DFT results

decomposition of surface-bound CH3Cl to CH3* and Cl* on Ru/Si-terminated CsCl-type RuSi (110) by rev-vdW-DF2 -> stretched C-Cl bond length in the TS geometry (bond breaking) 2.61 Å, magnitude of the imaginary frequency at the transition state in the rigid-slab approximation 357 cm^-1, total net Bader charge of the adsorbed species in the TS geometry -0.33 e, ZPE correction to E_a,fwd -0.12 eV
CH3Cl* → CH3* + Cl* on Al/Rh-terminated RhAl(110) by rev-vdW-DF2 -> stretched C-Cl bond length in the TS geometry (bond breaking) 2.48 Å, magnitude of the imaginary frequency at the transition state in the rigid-slab approximation 226 cm^-1, total net Bader charge of the adsorbed species in the TS geometry -0.47 e, ZPE correction to E_a,fwd -0.12 eV